DFT results

Al4GeSiTe2 (Cm, No. 8) by HSE → Δn at 248 nm (HSE06 bands) 0.975, n(248 nm, HSE06) 2.38